1. amorphous In-Ga-Zn-O (In:Ga:Zn = 1:4:1), O atom (of a hydroxyl; neighbours Ga at 2.00 Å (which has 5 O), Zn at 2.00 Å (4 O), Zn at 2.12 Å (4 O); H at 0.981 Å; 0.98 Å from the defect) at interstitial H (charge -1; as a hydroxyl; nearest metals Zn at 2.4 Å, Ga at 2.5 Å, Zn at 2.6 Å, Ga at 2.6 Å and In at 3.1 Å): r2SCAN meta-GGA (remark: not checked against measurements; a learned potential made the glass; metals trap two of the electrons, and in HSE06 such forms are almost never as stable as charge +1; includes a lasting rearrangement of the glass; without the cell's charged background, about 0.2 eV higher per unit of positive charge; with the core hole its sign may differ) initial-state contribution to the O 1s binding energy shift from the average over O atoms in the defect-free film 0.61 eV, initial-state ΔBE(O 1s) vs. the same atom without the defect 1.06 eV